First-principles data

- cubic CaYAgCu (F4̄3m), neutral Ca-site vacancy, vs. pure elements, 32 atoms/cell: r2SCAN+SOC formation energy E_f 2.1 eV
- orthorhombic ordered In₀.₂₅Al₀.₇₅As₀.₂₅Sb₀.₇₅ (Amm2), neutral Al-on-In antisite, vs. pure elements, 32 atoms/cell: GGA-PBEsol formation energy E_f -0.2 eV
- orthorhombic Cs₂AuBi (Cmcm), neutral interstitial Cs, vs. pure elements, 32 atoms/cell: GGA-PBEsol (remark: doubtful) formation energy E_f 1.0 eV
- rhombohedral Ag₂CoSn₃Se₈ (R3̄m), neutral Se-site vacancy (next to 1 Ag and 3 Sn), vs. pure elements, 28 atoms/cell: GGA-PBEsol formation energy E_f 1.4 eV
- monoclinic LaAg₂O₄ (C2/c), neutral Ag-on-La antisite, vs. pure elements, 28 atoms/cell: DFT-LDA (remark: doubtful: it includes the strain energy of another functional's geometry) formation energy E_f 9.5 eV
- rhombohedral La₂PTe (R3̄m), neutral Te-site vacancy, vs. pure elements, 28 atoms/cell: PET-OMAD-S (machine-learned potential) formation energy E_f 3.0 eV
- rhombohedral VTi₃C₃N (R3m), neutral C-on-N antisite, vs. pure elements, 32 atoms/cell: r²SCAN formation energy E_f 1.8 eV
- monoclinic ordered In₀.₇₅Ga₀.₁₂₅Al₀.₁₂₅N (Pm), neutral interstitial N, vs. pure elements, 32 atoms/cell: vdW-DF2 (remark: doubtful: it includes the strain energy of another functional's geometry) formation energy E_f 3.2 eV
- tetragonal Sr₂Rh₄ZnSn₃ (P4̄m2), neutral Zn-on-Sn antisite (4-fold site), vs. pure elements, 30 atoms/cell: HSE (remark: doubtful: it includes the strain energy of another functional's geometry) formation energy E_f 0.7 eV
- cubic Y₄PdGa₁₂ (Im3̄m), neutral Y-site vacancy, vs. pure elements, 34 atoms/cell: HSE (remark: doubtful: it includes the strain energy of another functional's geometry) formation energy E_f 3.5 eV
- trigonal K₂IrF₆ (P3̄m1), neutral Ir-on-K antisite, vs. pure elements, 27 atoms/cell: r²SCAN formation energy E_f 7.6 eV
- Rb3Mn2Br7 (I4/mmm), neutral Rb vacancy (12-fold site), 24-atom cell, from the pure elements: HSE (remark: not the ground state; doubtful: it includes the strain energy of another functional's geometry) formation energy E_f 4.7 eV
- Ga2Al2NP3 (R3m), neutral N vacancy, 32-atom cell, from the pure elements: r2SCAN+D4 formation energy E_f 2.8 eV
- Chevrel-phase YMo₆S₈, neutral S-site vacancy (next to 3 Mo and 1 Y), vs. pure elements, 30 atoms/cell: r2SCAN+SOC (remark: doubtful: it includes the strain energy of another functional's geometry) formation energy E_f 3.5 eV
- UPS (P4/nmm), neutral P vacancy, 24-atom cell, from the pure elements: HSE (remark: doubtful: it includes the strain energy of another functional's geometry) formation energy E_f 1.7 eV
- tetragonal Ti₄PdS₈ (I4̄m2), neutral S-site vacancy (3-fold site), vs. pure elements, 26 atoms/cell: vdW-DF3-opt1 formation energy E_f 2.5 eV